Calculated properties

Cs5PaS5 (space group C2)
functional: r2SCAN+rVV10 shifted to the HSE06 gap
direct absorption onset at α = 1 μm⁻¹: 3.25 eV
theoretical E_onset − E_g: 0.11 eV
direct absorption onset at α = 10 μm⁻¹: 3.62 eV
absorption coefficient at 589 nm from direct transitions: 0.00 per μm
ideal solar cell efficiency for a 0.5 μm thick absorber with direct absorption only: 2.5 %

Sr8Ca (space group I4/mmm)
functional: DFT-r2SCAN
crystallographic density D_x: 2.47 g/cm3